Calculated properties

DFT (r2SCAN) gives V₃H₂ in #12 an energy of formation of -0.2 eV per atom. DFT (r2SCAN) predicts that Ga₃Y in #221 has a density of 6.46 g/cm³, an energy above competing phases of 50 meV/atom, a cohesive energy of 3.70 eV/atom and a states at Fermi level of 0.43 per eV per atom.